First-principles data

We ran r²SCAN+D4 on VO<sub>5</sub>I (space group P2, monoclinic) and found that its enthalpy of formation is -1.37 eV per atom.
When PaCu<sub>3</sub>BaSe<sub>5</sub> (space group C2/m, monoclinic) is calculated with DFT (r2SCAN), the enthalpy of formation is -1.14 eV per atom.